DFT results

Compound	Space group	Case	Functional	Remark	Energy relative to the ferromagnetic start [meV per Ni atom]
HgNiF3	Pm-3m	↑↓↑↓ spin stacking of (111) planes	BLYP+U	doubtful: it includes the strain energy of another functional's geometry	8.62
NiNaO2	Cmcm	↑↓↑↓ spin stacking of (010) planes	DFT (LDA)	doubtful: it includes the strain energy of another functional's geometry	30.55